DFT results

HSE06 on r2SCAN+rVV10 geometries predicts that wurtzite AlN with Hf replacing Al at the 180° domain wall on (10$\bar{1}$0) (the zigzag inversion boundary IDB*, charge +1, one defect per 93 Å² of wall, wall moving held flat) (remark: not checked against measurements; uncorrected for its images' field, which can attract the wall) has a barrier for the wall to step through the defect (easier direction) of 2.808 eV, a barrier for the wall to step through the defect (harder direction) of 2.835 eV, a highest overall climb for the wall to pass the defect (easier direction) of 3.134 eV and a highest overall climb for the wall to pass the defect (harder direction) of 3.155 eV. r2SCAN+rVV10 predicts that La_Hf at the 180° domain wall on (100) in polar orthorhombic Hf$_{0.5}$Zr$_{0.5}$O$_2$ (space group Pca2_1) (with the tetragonal pattern kept and the polar layers in register, cations ordered in planes that alternate along c, charge -1, defect at (0, 0, 0) of the non-polar parent's cell, one defect per 51 Å² of wall, wall moving with oxygen staying in its cation tetrahedron) (remark: not checked against measurements; the fixed cell favours places midway through a step; depends on the cell's width; uncorrected for its images' field, which can attract the wall) has a barrier for the wall to step through the defect (easier direction) of 0.001 eV, a barrier for the wall to step through the defect (harder direction) of 0.001 eV, a highest overall climb for the wall to pass the defect (easier direction) of 0.388 eV and a highest overall climb for the wall to pass the defect (harder direction) of 0.389 eV. LDA on r2SCAN+rVV10 geometries gives Nb-for-Ti substitution at the (100) 180° domain wall of tetragonal PbTiO$_3$ (with a and b clamped to SrTiO3, charge +1, defect at (0.5, 0.5, 0.5) of the non-polar parent's cell, one defect per 145 Å² of wall, wall moving held flat) (remark: not checked against measurements; uncorrected for its images' field, which can attract the wall; may not be converged with the cell's length) a barrier for the wall to step through the defect (easier direction) of 0.790 eV, a barrier for the wall to step through the defect (harder direction) of 0.791 eV, a highest overall climb for the wall to pass the defect (easier direction) of 0.880 eV and a highest overall climb for the wall to pass the defect (harder direction) of 0.882 eV. LDA on r2SCAN+rVV10 geometries predicts that the Na_Li point defect in R3c LiNbO$_3$, located at the 180° domain wall with wall plane (11$\bar{2}$0) (the Y wall, charge 0, defect at (0.25, 0.25, 0.25) of the non-polar parent's rhombohedral cell, one defect per 82 Å² of wall) (remark: not checked against measurements) has a barrier for the wall to step through the defect (easier direction) of 0.135 eV, a barrier for the wall to step through the defect (harder direction) of 0.192 eV, a highest overall climb for the wall to pass the defect (easier direction) of 0.192 eV, a highest overall climb for the wall to pass the defect (harder direction) of 0.209 eV and a barrier for the same area of wall without the defect of 0.141 eV. HSE06 on r2SCAN+rVV10 geometries gives Al_Hf at the 180° domain wall on (010) in polar orthorhombic HfO$_2$ (space group Pca2_1) (with the tetragonal pattern reversed and the polar layers in register, which is locally Pbca, at -2% biaxial strain across the polar axis, charge -1, defect at (0, 0, 0) of the non-polar parent's cell, one defect per 52 Å² of wall, wall moving with oxygen crossing the cation plane) (remark: not checked against measurements; uncorrected for its images' field, which can attract the wall) a barrier for the wall to step through the defect (easier direction) of 0.653 eV, a barrier for the wall to step through the defect (harder direction) of 0.889 eV, a highest overall climb for the wall to pass the defect (easier direction) of 1.069 eV and a highest overall climb for the wall to pass the defect (harder direction) of 1.080 eV. r2SCAN+rVV10 predicts that wurtzite GaN with As replacing N at the 180° domain wall on (10$\bar{1}$0) (the zigzag inversion boundary IDB*, charge 0, one defect per 99 Å² of wall, wall moving held flat) (remark: not checked against measurements) has a barrier for the wall to step through the defect (easier direction) of 3.517 eV, a barrier for the wall to step through the defect (harder direction) of 3.568 eV, a highest overall climb for the wall to pass the defect (easier direction) of 3.687 eV, a highest overall climb for the wall to pass the defect (harder direction) of 3.713 eV and a barrier for the same area of wall without the defect of 3.439 eV. r2SCAN+rVV10 predicts that a vacant O site at the 180° domain wall lying in the (010) plane of the polar o-phase (Pca2₁) of HfO$_2$ (with the tetragonal pattern reversed and the polar layers in register, which is locally Pbca, at +1% biaxial strain across the polar axis, charge +2, defect at (0.25, 0.25, 0.25) of the non-polar parent's cell, 4-fold O site, one defect per 53 Å² of wall, wall moving with oxygen crossing the cation plane) (remark: not checked against measurements; uncorrected for its images' field, which can attract the wall) has a barrier for the wall to step through the defect (easier direction) of 1.310 eV, a barrier for the wall to step through the defect (harder direction) of 1.322 eV, a highest overall climb for the wall to pass the defect (easier direction) of 1.375 eV and a highest overall climb for the wall to pass the defect (harder direction) of 1.375 eV. HSE06 on r2SCAN+rVV10 geometries predicts that a vacancy of O at the 180° domain wall on (010) in polar orthorhombic (Pca21) ZrO2 (with the tetragonal pattern reversed and the polar layers in register, which is locally Pbca, charge +2, defect at (0.25, 0.25, 0.25) of the non-polar parent's cell, 4-fold O site, one defect per 54 Å² of wall, wall moving with oxygen crossing the cation plane) (remark: not checked against measurements; uncorrected for its images' field, which can attract the wall) has a barrier for the wall to step through the defect (easier direction) of 1.229 eV, a barrier for the wall to step through the defect (harder direction) of 1.316 eV, a highest overall climb for the wall to pass the defect (easier direction) of 1.398 eV and a highest overall climb for the wall to pass the defect (harder direction) of 1.400 eV. LDA on r2SCAN+rVV10 geometries gives Zr_Hf at the 180° domain wall on (010) in polar orthorhombic HfO$_2$ (space group Pca2_1) (with the tetragonal pattern reversed and the polar layers in register, which is locally Pbca, charge 0, defect at (0, 0, 0) of the non-polar parent's cell, one defect per 53 Å² of wall, wall moving with oxygen crossing the cation plane) (remark: not checked against measurements) a barrier for the wall to step through the defect (easier direction) of 0.840 eV, a barrier for the wall to step through the defect (harder direction) of 0.846 eV, a highest overall climb for the wall to pass the defect (easier direction) of 0.847 eV, a highest overall climb for the wall to pass the defect (harder direction) of 0.848 eV and a barrier for the same area of wall without the defect of 0.840 eV. HSE06 on r2SCAN+rVV10 geometries predicts that V_N at a (21$\bar{3}$0) 180° domain wall in wurtzite AlN (an IDB* with a kink every 2½ cells, whose step moves those kinks, charge +3, one defect per 123 Å² of wall) (remark: not checked against measurements; uncorrected for its images' field, which can attract the wall) has a barrier for the wall to step through the defect (easier direction) of 0.288 eV, a barrier for the wall to step through the defect (harder direction) of 0.290 eV, a highest overall climb for the wall to pass the defect (easier direction) of 1.997 eV and a highest overall climb for the wall to pass the defect (harder direction) of 2.404 eV. LDA on r2SCAN+rVV10 geometries gives wurtzite AlN with Be replacing Al at the 180° domain wall on (11$\bar{2}$0) (the armchair inversion boundary, charge -1, one defect per 107 Å² of wall, wall moving held flat) (remark: not checked against measurements; uncorrected for its images' field, which can attract the wall) a barrier for the wall to step through the defect (easier direction) of 1.855 eV, a barrier for the wall to step through the defect (harder direction) of 1.855 eV, a highest overall climb for the wall to pass the defect (easier direction) of 2.066 eV and a highest overall climb for the wall to pass the defect (harder direction) of 2.078 eV. HSE06 on r2SCAN+rVV10 geometries predicts that Nb in place of Ga at the 180° domain wall on (21-30) in wurtzite GaN (an IDB* with a kink every 2½ cells, whose step moves those kinks, charge +2, one defect per 87 Å² of wall) (remark: not checked against measurements; uncorrected for its images' field, which can attract the wall) has a barrier for the wall to step through the defect (easier direction) of 0.708 eV, a barrier for the wall to step through the defect (harder direction) of 0.711 eV, a highest overall climb for the wall to pass the defect (easier direction) of 1.336 eV and a highest overall climb for the wall to pass the defect (harder direction) of 1.336 eV. r2SCAN on r2SCAN+rVV10 geometries gives W_Hf at the 180° domain wall on (100) in polar orthorhombic Hf$_{0.5}$Zr$_{0.5}$O$_2$ (space group Pca2_1) (with the tetragonal pattern reversed and the polar layers in register, cations ordered in planes that alternate along c, charge +2, defect at (0, 0, 0) of the non-polar parent's cell, one defect per 51 Å² of wall, wall moving with oxygen crossing the cation plane) (remark: not checked against measurements; uncorrected for its images' field, which can attract the wall) a barrier for the wall to step through the defect (easier direction) of 0.218 eV, a barrier for the wall to step through the defect (harder direction) of 0.305 eV, a highest overall climb for the wall to pass the defect (easier direction) of 0.280 eV and a highest overall climb for the wall to pass the defect (harder direction) of 0.305 eV. r2SCAN+rVV10 predicts that Er_Hf at the 180° domain wall on (010) in polar orthorhombic Hf$_{0.5}$Zr$_{0.5}$O$_2$ (space group Pca2_1) (with the tetragonal pattern reversed and the polar layers in register, which is locally Pbca, cations ordered in planes that alternate along c, charge -1, defect at (0, 0, 0) of the non-polar parent's cell, one defect per 53 Å² of wall, wall moving with oxygen crossing the cation plane) (remark: not checked against measurements; uncorrected for its images' field, which can attract the wall) has a barrier for the wall to step through the defect (easier direction) of 0.822 eV, a barrier for the wall to step through the defect (harder direction) of 0.861 eV, a highest overall climb for the wall to pass the defect (easier direction) of 0.822 eV and a highest overall climb for the wall to pass the defect (harder direction) of 0.861 eV. LDA on r2SCAN+rVV10 geometries predicts that the Mg_Li point defect in R3c LiNbO$_3$, located at the 180° domain wall with wall plane (11$\bar{2}$0) (the Y wall, charge +1, defect at (0.25, 0.25, 0.25) of the non-polar parent's rhombohedral cell, one defect per 82 Å² of wall) (remark: not checked against measurements; uncorrected for its images' field, which can attract the wall) has a barrier for the wall to step through the defect (easier direction) of 0.445 eV, a barrier for the wall to step through the defect (harder direction) of 0.476 eV, a highest overall climb for the wall to pass the defect (easier direction) of 0.533 eV and a highest overall climb for the wall to pass the defect (harder direction) of 0.539 eV. r2SCAN on r2SCAN+rVV10 geometries predicts that the Sc_Li point defect in R3c LiNbO$_3$, located at the 180° domain wall with wall plane (11$\bar{2}$0) (the Y wall, charge +2, defect at (0.25, 0.25, 0.25) of the non-polar parent's rhombohedral cell, one defect per 82 Å² of wall) (remark: not checked against measurements; uncorrected for its images' field, which can attract the wall) has a barrier for the wall to step through the defect (easier direction) of 0.627 eV, a barrier for the wall to step through the defect (harder direction) of 0.674 eV, a highest overall climb for the wall to pass the defect (easier direction) of 0.739 eV and a highest overall climb for the wall to pass the defect (harder direction) of 0.746 eV.